Simulation summary

Q: What does r2SCAN meta-GGA give for Co6HfZr2Si6 (C2/m) (+0.8% biaxial strain in the (001) plane)?
A: The lattice constant a is 14.32 Å, the lattice constant b is 5.293 Å, the lattice constant c is 5.435 Å, the density is 7.326 g/cm³, the mean distance to the nearest neighbour is 2.352 Å and the shortest distance from Zr to its first shell of neighbours is 2.863 Å.

Q: What does HSE06@PBE give for CsCl-type RbCl (under biaxial strain of -1% in the (110) plane)?
A: The calculated smallest direct gap is 6.561 eV.
Experiment gives unstrained RbCl (rocksalt, Fm-3m) a band gap of 8.2 eV (80 K, direct, Γ15(3/2)-Γ1 interband threshold, optical absorption).

Task: estimate the DFT (PBE) result for orthorhombic Cd₂ZnF₆ (Immm, no. 71) (under an applied pressure of 12 GPa) (remark: doubtful).
Answer: hole mass (harmonic mean over directions) 3.350 m_e

Task: estimate the DFT (PBEsol) result for rhombohedral Cs₃RbClI₃ (R3̄m, no. 166).
Answer: mean electron mass 0.35 electron masses

Q: What does PET-OMat-S (machine-learned potential) give for monoclinic Fe₇Ni (C2/m, no. 12)?
A: The shear modulus (Hill average) is 74.88 GPa, the Young's modulus (Hill average) is 191.0 GPa, the Poisson's ratio (Hill average) is 0.276, the longitudinal speed of sound in a polycrystal is 5.455 km/s, the transverse speed of sound in a polycrystal is 3.036 km/s and the elastic Debye temperature is 446.1 K.

Task: estimate the DFT (PBE) result for orthorhombic TaMoO₄ (Cmmm, no. 65).
Answer: density 7.841 g/cm³, mean distance to the nearest neighbour 2.029 Å, lattice constant a 6.738 Å, lattice constant b 6.828 Å, lattice constant c 3.138 Å and mean distance from the Mo site to its 6 nearest neighbours 2.089 Å

Q: What does r2SCAN meta-GGA give for trigonal Y₃Sc₂InN₆ (P3m1, no. 156)?
A: The volume is 13.2 Å³ per atom.

Q: What does GW (G0W0 from PBE) give for ScAlO3 (R3m)?
A: The calculated smallest direct gap is 6.416 eV.

Task: estimate the r2SCAN meta-GGA result for CsKMgSe2 (P-4m2) (at 3 GPa).
Answer: lattice constant a 4.694 Å, lattice constant c 7.071 Å, density 3.775 g/cm³, mean distance to the nearest neighbour 2.906 Å, shortest distance from K to its first shell of neighbours 3.274 Å and longest distance from K to its first shell of neighbours 3.319 Å

Q: What does DFT-LDA give for zinc-blende InP (F-43m) (+1.5% uniaxial strain along [110])?
A: The hole mass (harmonic mean over directions) is 0.109 m_e, the energy relative to the unstrained cell is 1.410 meV/atom and the uniaxial stress, positive in tension is 1.363 GPa.
In the lab, unstrained InP (zincblende, F-43m) shows a hole mass of 0.6 m_e.

Task: estimate the GLLB-SC result for cubic Cu₂S (Pn3̄m, no. 224) (remark: doubtful).
Answer: hole mass (harmonic mean over directions) 0.813 m_e
In the lab, Cu2S (γ) shows a hole mass of 1.7 m_e (300 K).

Q: What does DFT (PBEsol) give for cubic YP (Fm3̄m, no. 225)?
A: The Poisson's ratio (Hill average) is 0.225, the longitudinal speed of sound in a polycrystal is 6.198 km/s, the transverse speed of sound in a polycrystal is 3.693 km/s and the elastic Debye temperature is 434.4 K.

Q: What does DFT (PBEsol) give for orthorhombic BaZnF₄ (Cmc2₁, no. 36) (ε_[100] = +1%, uniaxial)?
A: The energy relative to the unstrained cell is 0.338 meV/atom and the uniaxial stress, positive in tension is 0.761 GPa.

Q: What does optB88-vdW give for tetragonal SnSi₃ (P4̄m2, no. 115) ([100]–[001] shear strain: +1.8%)?
A: The energy relative to the unstrained cell is 1.407 meV/atom and the shear stress is 1.042 GPa.

Q: What does DFT (PBEsol) give for β-NaS (under biaxial strain of -1.5% in the (112̄0) plane)?
A: The mean electron mass is 0.53 electron masses.

Q: What does DFT (PBE) give for tetragonal Li₂Pd₄BiAsO₈ (P4mm, no. 99)?
A: The mean electron mass is 0.51 electron masses.